strontium calcium zinc silicide SrCa₂Zn₂Si₂ (space group R-3m, No. 166), neutral vacancy on the Zn sublattice, 28-atom supercell; r2SCAN; average nearest-neighbor outward relaxation at the defect site 0.009 Å; largest atomic shift in the host crystal 0.166 Å
intermetallic Nb₂Co₃Al (space group P6₃/mmc, No. 194), (10-10)-oriented surface, 12.6 Å slab; PBEsol; N(E) within ~0.2 eV of EF 1.252 states/eV per atom
intermetallic MnAu₂Zn, thin film exposing the (110) face, thickness ≈ 9 Å; AM05; N(E) within ~0.2 eV of EF 0.473 states/eV per atom; spin polarization near the Fermi level -23.67 %; maximum spin magnetic moment on a single atom 4.128 μB
ordered Ga₀.₂₅Al₀.₇₅As (space group Cm, No. 8), neutral antisite Al on the As sublattice (site 1 of 8), 32-atom supercell; r2SCAN+D4 (remark: doubtful); total magnetization of the cell 0.222 μB; maximum spin magnetic moment on a single atom 0.032 μB
TiGeN₂O (space group Cc, No. 9); r2SCAN; enthalpy of formation -1.32 eV per atom
intermetallic Pd₉Ag₂Sn (space group P4/mmm, No. 123), In-on-Sn substitution, 1 out of 4; PET-OMAD-S (machine-learned potential); substitution energy E_sub 0.38 eV
yttrium cobalt silicide YCo₂Si₂ (space group I4/mmm, No. 139), (100)-oriented surface, 3.8 Å slab; MS-B86bl (remark: doubtful: it includes the strain energy of another functional's geometry); surface formation energy 2.24 J m-2
Al₃Ga₂N₂P₃ (space group P1, No. 1), neutral vacancy on the P sublattice (site 1 of 3), 30-atom supercell; WC (remark: doubtful: the moment doesn't fit the electron count, so bands are partly filled on this k-mesh); total magnetization of the cell 0.566 μB; maximum spin magnetic moment on a single atom 0.126 μB